{"formula": "a-Dy0.7Hf0.3O1.65 in contact with 4H-SiC", "xc": "r²SCAN", "remark": "a learned potential made the glass", "volumetric mass density of the gate dielectric [g/cm3]": 8.387, "high-frequency dielectric constant of the insulator": 3.843}
{"formula": "a-Ta0.6Zr0.4O2.3 in contact with GaN", "xc": "r²SCAN", "remark": "a learned potential made the glass", "volumetric mass density of the gate dielectric [g/cm3]": 6.409, "high-frequency dielectric constant of the insulator": 4.076}
{"formula": "amorphous Ta0.9Al0.1O2.06N0.23 on 4H-SiC", "xc": "r²SCAN", "remark": "a learned potential made the glass", "volumetric mass density of the gate dielectric [g/cm3]": 6.798, "high-frequency dielectric constant of the insulator": 4.043}
{"formula": "a-Hf0.5Si0.5O1.71N0.19 in contact with GaN", "xc": "r²SCAN", "remark": "a learned potential made the glass", "volumetric mass density of the gate dielectric [g/cm3]": 5.445, "high-frequency dielectric constant of the insulator": 3.186}
{"formula": "a-Al0.7B0.3O0.91N0.39 in contact with GaN", "xc": "r²SCAN", "remark": "a learned potential made the glass", "volumetric mass density of the gate dielectric [g/cm3]": 2.473, "high-frequency dielectric constant of the insulator": 2.763}
{"formula": "amorphous Mg0.6Ga0.4O1.2 on GaN", "xc": "r²SCAN", "remark": "a learned potential made the glass", "volumetric mass density of the gate dielectric [g/cm3]": 3.887, "high-frequency dielectric constant of the insulator": 3.088}
{"formula": "a-Er0.6La0.4O1.5 in contact with 4H-SiC", "xc": "r²SCAN", "remark": "a learned potential made the glass", "volumetric mass density of the gate dielectric [g/cm3]": 7.516, "high-frequency dielectric constant of the insulator": 3.934}
{"formula": "a-Al0.6B0.4O0.91N0.39 in contact with Ge", "xc": "r²SCAN", "remark": "a learned potential made the glass; this method failed its lab check", "volumetric mass density of the gate dielectric [g/cm3]": 2.408, "high-frequency dielectric constant of the insulator": 2.725}
{"formula": "a-Ta0.7Dy0.3O2.2 in contact with 4H-SiC", "xc": "r²SCAN", "remark": "a learned potential made the glass", "volumetric mass density of the gate dielectric [g/cm3]": 7.569, "high-frequency dielectric constant of the insulator": 3.938}
{"formula": "a-Sc0.6Si0.4O1.03N0.44 in contact with GaN", "xc": "r²SCAN", "remark": "a learned potential made the glass", "volumetric mass density of the gate dielectric [g/cm3]": 3.230, "high-frequency dielectric constant of the insulator": 3.908}
{"formula": "amorphous Hf0.6Ga0.4O1.54N0.17 on GaN", "xc": "r²SCAN", "remark": "a learned potential made the glass", "volumetric mass density of the gate dielectric [g/cm3]": 7.554, "high-frequency dielectric constant of the insulator": 3.991}
{"formula": "a-Hf2La2O7 in contact with Si", "xc": "r²SCAN", "remark": "a learned potential made the glass; this method failed its lab check", "volumetric mass density of the gate dielectric [g/cm3]": 7.391, "high-frequency dielectric constant of the insulator": 4.081}